Simulation summary

the gas-phase dissociative electron attachment e⁻ + Sb(SiMe3) → Sb⁻ + SiMe3 | PBE0-D3(BJ)//ωB97X-D3(BJ) (remark: not checked against measurements) | thermochemical threshold energy at 0 K 1.29 eV
aqueous Si-O scission with the HF/H$_{3}$O⁺ pair as the etchant (SiF$_{3}$-OSi(OH)$_{2}$F cluster for SiO$_{2}$), 3 additional explicit water molecules, 1 M preassociated etchant, alternative associative pathway, not the lowest path found | PBE0-D3(BJ)/SMD//B3LYP-D4 (remark: this method missed its lab check) | Gibbs energy barrier at 25 °C (largest rise from the reactants or any minimum reached first) 48.6 kJ/mol
clean (111) surface of copper, one impact of a neutral 50 eV Ar atom, normal impact, aim point at in-plane distances of 0.71 and 1.90 Å from two outermost-layer Cu atoms, sample at 0 K, depths referenced to the topmost host atom, negative outward | r²SCAN molecular dynamics (remark: one trajectory, not a mean) | kinetic energy of the projectile (at 24.3 fs) 14.33 eV | kinetic energy of the projectile (at 33.5 fs) 5.79 eV | kinetic energy of the projectile (at 62.9 fs) 4.59 eV | kinetic energy of the projectile (at 77.8 fs) 4.91 eV | kinetic energy of the projectile (at 91.1 fs) 4.97 eV | kinetic energy of the projectile (at 117.7 fs) 4.96 eV
β-WB in Cmcm, no. 63, r2SCAN-optimized geometry with lattice parameters c < a < b | r²SCAN+SOC + Boltzmann transport with a constant mean free path (remark: the same calculation in r2SCAN missed its lab check) | ordinary weak-field Hall coefficient at 295 K (negative if electron-like) (field along a) -0.499 ×10⁻¹⁰ m³/C | ordinary weak-field Hall coefficient at 295 K (negative if electron-like) (field along b) -0.903 ×10⁻¹⁰ m³/C | ordinary weak-field Hall coefficient at 295 K (negative if electron-like) (field along c) -0.975 ×10⁻¹⁰ m³/C | ordinary weak-field Hall coefficient at 295 K (negative if electron-like) (averaged over directions) -0.792 ×10⁻¹⁰ m³/C